DFT results

r2SCAN+U run on MnTiVO4 [#91] finished: bulk modulus = 165 GPa
r²SCAN run on Zn2Ge3O8 [#212] finished: change of the mean refractive index with pressure = -1.77 10⁻³ per GPa, largest stress-optic coefficient = 4.19 per TPa, largest acousto-optic figure of merit for longitudinal sound = 1.16 10⁻¹⁵ s³/kg, largest Brillouin figure n⁷p²/ρv = 7.1 10⁻⁹ m² s/kg
HSE run on ZnO [#216] finished: computed least direct gap = 2.38 eV, density = 5.66 g/cm³, energy above competing phases = 11 meV/atom; vs observed: band gap = 3.27 eV (zinc blende); ZnO (phase not stated): density = 5606 kg/m³ (hexagonal)
r²SCAN run on Au3Si4P4H [Cmc21] finished: bulk modulus = 68 GPa